DFT results

## WCl5 on an otherwise clean Rh(111) surface, not dissociated, surface concentration 1.01E14 cm-2
vdW-DF2 results
remark: the clean slab may have lower forms; at best metastable, as a reacted form is lower in r2SCAN+rVV10
shortest bond from adsorbate W to surface Rh: 2.57 Å